DFT results

harmonic transition-state theory on RPBE//rev-vdW-DF2 predicts that the fragmentation of adsorbed CH3NCH into CH3N and CH adspecies on Al-terminated Al3Ti(110) has a log10 of the forward rate coefficient in s⁻¹ at 200 °C of 7.0, a log10 of the forward rate coefficient in s⁻¹ at 300 °C of 8.1, a log10 of the forward rate coefficient in s⁻¹ at 400 °C of 8.9 and a log10 of the reverse rate constant in s⁻¹ at 300 °C, per site at unit coverages of -0.3. harmonic transition-state theory on optB88-vdW//rev-vdW-DF2 gives the reaction Ir(Me-amd)(CO)* → Ir(Me-amd)* + CO* on Al/Ir-terminated IrAl(110) (Me-amd: N,N'-dimethylacetamidinate) (remark: the same calculation in rev-vdW-DF2 missed its lab check on barriers) a log10 of the forward rate coefficient in s⁻¹ at 200 °C of 0.6, a log10 of the forward rate coefficient in s⁻¹ at 300 °C of 2.7, a log10 of the forward rate coefficient in s⁻¹ at 400 °C of 4.2 and a log10 of the reverse rate constant in s⁻¹ at 300 °C, per site at unit coverages of 4.1. harmonic transition-state theory on rev-vdW-DF2 gives the reaction Cu(CF3C(O)CC(CF3)O)* → Cu* + CF3C(O)CC(CF3)O* on Al-terminated θ-CuAl2(001) (remark: this method missed its lab check on barriers) a log10 of the forward rate coefficient in s⁻¹ at 200 °C of 7.4, a log10 of the forward rate coefficient in s⁻¹ at 300 °C of 8.3 and a log10 of the forward rate coefficient in s⁻¹ at 400 °C of 8.9. harmonic transition-state theory on rev-vdW-DF2 predicts that the reaction H2O* → OH* + H* on Al/Rh-terminated RhAl(110) (remark: this method missed its lab check on barriers) has a log10 of the forward rate coefficient in s⁻¹ at 200 °C of 8.5, a log10 of the forward rate coefficient in s⁻¹ at 300 °C of 9.1, a log10 of the forward rate coefficient in s⁻¹ at 400 °C of 9.6, a log10 of the reverse rate constant in s⁻¹ at 300 °C, per site at unit coverages of 3.3 and a reactive sticking coefficient at 300 °C (log10) of -1.7. harmonic transition-state theory on RPBE//rev-vdW-DF2 predicts that Rh(CH3NC(CH3)NCH2)(CO)2* → Rh(CO)2* + CH3NC(CH3)NCH2* on Rh(111) (remark: a bond is so stretched that an adsorbate may be little more than its pieces; a ligand is bound by another atom than usual) has a log10 of the forward rate coefficient in s⁻¹ at 200 °C of 13.0, a log10 of the forward rate coefficient in s⁻¹ at 300 °C of 13.1 and a log10 of the forward rate coefficient in s⁻¹ at 400 °C of 13.1. harmonic transition-state theory on RPBE//rev-vdW-DF2 predicts that the reaction Ru(CF3C(O)CC(CF3)O)(hfac)* → Ru(hfac)* + CF3C(O)CC(CF3)O* on Ru(0001) (hfac: hexafluoroacetylacetonate) (remark: the barrier may be too low, as DFT didn't follow the whole path; DFT didn't follow the whole path) has a log10 of the forward rate coefficient in s⁻¹ at 200 °C of 4.5, a log10 of the forward rate coefficient in s⁻¹ at 300 °C of 6.1, a log10 of the forward rate coefficient in s⁻¹ at 400 °C of 7.3 and a log10 of the reverse rate constant in s⁻¹ at 300 °C, per site at unit coverages of 6.7. harmonic transition-state theory on rev-vdW-DF2 gives the reaction SiF3I* → SiF3* + I* on Si-terminated CoSi2(111) (remark: this method missed its lab check on barriers) a log10 of the forward rate coefficient in s⁻¹ at 200 °C of 7.8, a log10 of the forward rate coefficient in s⁻¹ at 300 °C of 8.6, a log10 of the forward rate coefficient in s⁻¹ at 400 °C of 9.2, a log10 of the reverse rate constant in s⁻¹ at 300 °C, per site at unit coverages of -3.3 and a reactive sticking coefficient at 300 °C (log10) of -5.1. harmonic transition-state theory on optB88-vdW//rev-vdW-DF2 predicts that the reaction CH3C(O)CHCHCHCHCH* + O* → CH2C(O)CHCHCHCHCH* + OH* on the Mo(110) surface (remark: the same calculation in rev-vdW-DF2 missed its lab check on barriers; the barrier may be too low, as DFT didn't follow the whole path) has a base-10 logarithm of the per-site forward rate constant in s⁻¹ at 200 °C and unit coverages of -1.5, a base-10 logarithm of the per-site forward rate constant in s⁻¹ at 300 °C and unit coverages of 0.9, a base-10 logarithm of the per-site forward rate constant in s⁻¹ at 400 °C and unit coverages of 2.6 and a log10 of the reverse rate constant in s⁻¹ at 300 °C, per site at unit coverages of 5.9. harmonic transition-state theory on optB88-vdW//rev-vdW-DF2 predicts that SiH3Cl* dissociation to SiH2Cl* + H* over Cl-precovered (10.3 nm⁻²), Si-terminated C54-TiSi2(111) (1.36 nm² of surface per periodic cell) (remark: the same calculation in rev-vdW-DF2 missed its lab check on clean surfaces' barriers; the surface itself rearranges; the layer rearranges into a lower form than its reference; the layer has a lower arrangement that the search missed; counts from the reactant's rearranged layer; the top may be too high, as its layer is in a higher form than the reactant's; may include a further rebuilding of the surface) has a log10 of the forward rate coefficient in s⁻¹ at 200 °C of -3.6, a log10 of the forward rate coefficient in s⁻¹ at 300 °C of -1.1 and a log10 of the forward rate coefficient in s⁻¹ at 400 °C of 0.7. harmonic transition-state theory on rev-vdW-DF2 gives the reaction CH4* → CH3* + H* on Al/Sc-terminated Al3Sc(111) (remark: this method missed its lab check on barriers) a log10 of the forward rate coefficient in s⁻¹ at 200 °C of -1.0, a log10 of the forward rate coefficient in s⁻¹ at 300 °C of 1.2, a log10 of the forward rate coefficient in s⁻¹ at 400 °C of 2.7, a log10 of the reverse rate constant in s⁻¹ at 300 °C, per site at unit coverages of 2.8 and a reactive sticking coefficient at 300 °C (log10) of -10.5. harmonic transition-state theory on rev-vdW-DF2 gives CH3O* → HCHO* + H* on the Al-terminated Al3Ta(110) surface (remark: this method missed its lab check on barriers) a log10 of the forward rate coefficient in s⁻¹ at 200 °C of -6.5, a log10 of the forward rate coefficient in s⁻¹ at 300 °C of -3.3, a log10 of the forward rate coefficient in s⁻¹ at 400 °C of -1.0 and a log10 of the reverse rate constant in s⁻¹ at 300 °C, per site at unit coverages of 7.3. harmonic transition-state theory on r2SCAN+rVV10//rev-vdW-DF2 predicts that the surface reaction cyclo[CH(SiI3)CHCHCHCH]* → (C5H5)* + SiI3* over the Co/Si-terminated (100) plane of CoSi (remark: the same calculation in rev-vdW-DF2 missed its lab check on barriers; the slab's lower magnetic state isn't used) has a log10 of the forward rate coefficient in s⁻¹ at 200 °C of 4.9, a log10 of the forward rate coefficient in s⁻¹ at 300 °C of 6.5, a log10 of the forward rate coefficient in s⁻¹ at 400 °C of 7.6, a log10 of the reverse rate constant in s⁻¹ at 300 °C, per site at unit coverages of -6.2 and a reactive sticking coefficient at 300 °C (log10) of 0.0. harmonic transition-state theory on RPBE//rev-vdW-DF2 predicts that the reaction TiH(N(CH3)2)2Cl* → Ti(N(CH3)2)2Cl* + H* on Al-terminated γ-TiAl(110) has a log10 of the forward rate coefficient in s⁻¹ at 200 °C of 10.3, a log10 of the forward rate coefficient in s⁻¹ at 300 °C of 10.8, a log10 of the forward rate coefficient in s⁻¹ at 400 °C of 11.2 and a log10 of the reverse rate constant in s⁻¹ at 300 °C, per site at unit coverages of 9.3. harmonic transition-state theory on rev-vdW-DF2 gives the reaction of adsorbed MoCl5 with adsorbed Si to form adsorbed MoCl4 and adsorbed SiCl on the Si-terminated (110) facet of Mo5Si3 (remark: this method missed its lab check on barriers; further bonds break past the saddle) a base-10 logarithm of the per-site forward rate constant in s⁻¹ at 200 °C and unit coverages of 1.6, a base-10 logarithm of the per-site forward rate constant in s⁻¹ at 300 °C and unit coverages of 3.6 and a base-10 logarithm of the per-site forward rate constant in s⁻¹ at 400 °C and unit coverages of 5.0. harmonic transition-state theory on optB88-vdW//rev-vdW-DF2 gives the reaction Ti(N(CH3)2)2(NH3)Cl* → Ti(N(CH3)2)2(NH3)* + Cl* on N/Ti-terminated TiN(100) (remark: the same calculation in rev-vdW-DF2 missed its lab check on barriers) a log10 of the forward rate coefficient in s⁻¹ at 200 °C of 5.3, a log10 of the forward rate coefficient in s⁻¹ at 300 °C of 6.6, a log10 of the forward rate coefficient in s⁻¹ at 400 °C of 7.6 and a log10 of the reverse rate constant in s⁻¹ at 300 °C, per site at unit coverages of 11.9. harmonic transition-state theory on optB88-vdW//rev-vdW-DF2 gives the reaction (EtCp)* → cyclo[C(CHCH3)CHCHCHCH]* + H* on Ni/Si-terminated NiSi(111) (remark: the same calculation in rev-vdW-DF2 missed its lab check on barriers; the barrier may be too low, as DFT didn't follow the whole path) a log10 of the forward rate coefficient in s⁻¹ at 200 °C of 0.4, a log10 of the forward rate coefficient in s⁻¹ at 300 °C of 2.7, a log10 of the forward rate coefficient in s⁻¹ at 400 °C of 4.2 and a log10 of the reverse rate constant in s⁻¹ at 300 °C, per site at unit coverages of 2.1. harmonic transition-state theory on optB88-vdW//rev-vdW-DF2 predicts that the reaction Co(EtCp)* → Co* + (EtCp)* on Al/Co-terminated CoAl(110) (remark: the same calculation in rev-vdW-DF2 missed its lab check on barriers; DFT didn't follow the whole path) has a log10 of the forward rate coefficient in s⁻¹ at 200 °C of -3.0, a log10 of the forward rate coefficient in s⁻¹ at 300 °C of -0.3 and a log10 of the forward rate coefficient in s⁻¹ at 400 °C of 1.5. harmonic transition-state theory on optB88-vdW//rev-vdW-DF2 gives bond cleavage in N2* to give 2 N* at the PtSi(011) surface terminated by Si atoms (Miller indices for b < a < c) (remark: the same calculation in rev-vdW-DF2 missed its lab check on barriers; a structure isn't fully relaxed; the surface itself rearranges; a much lower path may exist) a log10 of the forward rate coefficient in s⁻¹ at 200 °C of -23.5, a log10 of the forward rate coefficient in s⁻¹ at 300 °C of -17.7, a log10 of the forward rate coefficient in s⁻¹ at 400 °C of -13.7 and a reactive sticking coefficient at 300 °C (log10) of -29.7. harmonic transition-state theory on RPBE//rev-vdW-DF2 predicts that CH2C(C)CH2* dissociation into CH2CC* + CH2* on the nitrogen-terminated (10-11) surface of ε-TaN has a log10 of the forward rate coefficient in s⁻¹ at 200 °C of -1.0, a log10 of the forward rate coefficient in s⁻¹ at 300 °C of 1.5, a log10 of the forward rate coefficient in s⁻¹ at 400 °C of 3.4 and a log10 of the reverse rate constant in s⁻¹ at 300 °C, per site at unit coverages of -6.5. harmonic transition-state theory on r2SCAN+rVV10//rev-vdW-DF2 gives CCHCHCHCHC(ads) → CCHCHCHCC(ads) + H(ads) on the Ir(111) surface (remark: the same calculation in rev-vdW-DF2 missed its lab check on barriers) a log10 of the forward rate coefficient in s⁻¹ at 200 °C of -3.0, a log10 of the forward rate coefficient in s⁻¹ at 300 °C of 0.0, a log10 of the forward rate coefficient in s⁻¹ at 400 °C of 2.2 and a log10 of the reverse rate constant in s⁻¹ at 300 °C, per site at unit coverages of 2.8. harmonic transition-state theory on RPBE//rev-vdW-DF2 predicts that Al(CH3)Br* → AlBr* + CH3* on W(110) (remark: a bond is so stretched that an adsorbate may be little more than its pieces; the barrier may be far too high, as the path may not begin at the reactant's lowest pose; no saddle, as the path falls straight to the products) has a log10 of the forward rate coefficient in s⁻¹ at 200 °C of 7.8, a log10 of the forward rate coefficient in s⁻¹ at 300 °C of 8.4 and a log10 of the forward rate coefficient in s⁻¹ at 400 °C of 8.9. harmonic transition-state theory on RPBE//rev-vdW-DF2 gives the reaction CpH* → (Cp)* + H* on Si-terminated tetragonal MoSi2(112) a log10 of the forward rate coefficient in s⁻¹ at 200 °C of 3.5, a log10 of the forward rate coefficient in s⁻¹ at 300 °C of 5.3, a log10 of the forward rate coefficient in s⁻¹ at 400 °C of 6.6 and a reactive sticking coefficient at 300 °C (log10) of -6.3. harmonic transition-state theory on optB88-vdW//rev-vdW-DF2 predicts that the reaction Mo((CH3)3CN)2(N(CH3)2)2* → Mo((CH3)3CN)(N(CH3)2)2* + (CH3)3CN* on Si-terminated Mo3Si(110) (remark: the same calculation in rev-vdW-DF2 missed its lab check on barriers; the barrier may be far too high, as the path may not begin at the reactant's lowest pose) has a log10 of the forward rate coefficient in s⁻¹ at 200 °C of -0.6, a log10 of the forward rate coefficient in s⁻¹ at 300 °C of 1.7, a log10 of the forward rate coefficient in s⁻¹ at 400 °C of 3.3, a log10 of the reverse rate constant in s⁻¹ at 300 °C, per site at unit coverages of -5.6 and a reactive sticking coefficient at 300 °C (log10) of 0.0. harmonic transition-state theory on RPBE//rev-vdW-DF2 predicts that the reaction cyclo[CH(SiI)CHCHCHCH]* → (Cp)* + SiI* on Si-terminated NiSi2(111) has a log10 of the forward rate coefficient in s⁻¹ at 200 °C of 11.0, a log10 of the forward rate coefficient in s⁻¹ at 300 °C of 11.6, a log10 of the forward rate coefficient in s⁻¹ at 400 °C of 11.9 and a log10 of the reverse rate constant in s⁻¹ at 300 °C, per site at unit coverages of 10.3.